KZn(CO3)F (space group P-6c2); r2SCAN+rVV10; bulk modulus B 66 GPa
In2GeTe (space group P-4m2); r2SCAN+rVV10; total magnetic moment per atom 0.0 Bohr magnetons per atom
1T-Nb2CS2 (space group P-3m1), (0001) facet; vdW-DF-cx; surface energy γ 0.2 J/m²
Ag2ZnIn2S5 (space group C2); HSE06; volume per atom 24 A^3/atom
Cs4MnF6 (space group R-3c), gap: HSE06, wavelength: 589, thickness: 500; r2SCAN+U with independent particles and HSE06's gap; spread in the absorption edge across light polarizations 0.10 eV; α(589 nm) 0.00 per μm; photovoltaic efficiency limit for an absorber thickness of 500 nm 0.0 %; electronic contribution to the relative permittivity at the independent-particle level 2.35; Abbe number 71.0
ordered BeSnAs1.5P0.5 (space group C2); HSE06; calculated lowest direct bandgap 1.52 eV
Gd16Bi15SbO48 (space group R3); r2SCAN; volume per atom 16 A^3/atom
Mg2ZnS3 (space group Cc); GLLB-SC; calculated difference between the direct and fundamental band gaps (GLLB-SC) 0.00 eV
tetragonal iron hemiboride, (312) facet; RPBE; electron work function 4.4 eV; vs experiment: Fe2B (I4/mcm): work function 3.3 eV
Cr2Ta2O11 (space group R-3m); r2SCAN+rVV10; calculated band gap 2.2 eV
In24TaAs7O56 (space group C2); HSE06; calculated Eg (with SOC) 2.63 eV
TaMoN (space group P4/nmm), neutral N vacancy (VN), nitrogen-rich environment; r2SCAN; formation energy E_f 3.4 eV
Ca11Pt4In9 (space group Cmmm); r2SCAN, harmonic; minimum optical phonon frequency at q = 0 (r2SCAN, imaginary given as negative) -16 cm^-1; r2SCAN wavenumber of the highest optical mode at Γ excluding the non-analytical term 223 cm^-1; r2SCAN frequency of the softest cell-doubling mode (imaginary shown as negative) -31 cm^-1; wavenumber of the largest imaginary mode at the r²SCAN level (written as negative, 0 if absent) -31 cm^-1; maximum phonon wavenumber at the r2SCAN level 223 cm^-1
BeCdSi2P4 (space group I-4), (100) facet; r2SCAN; surface energy γ 0.9 J/m²
ordered Sr0.5Ca0.5RuO3 (space group Pmc2_1); r2SCAN; ρ 6.01 g/cc; formation energy with respect to competing phases 11 meV atom⁻¹; atomisation energy per atom 5.40 eV/atom; electronic density of states at the Fermi level N(EF) 0.29 per eV per atom
ordered Ta0.5Nb1.5Ni (space group Fmm2); r2SCAN; volume per atom 16 A^3/atom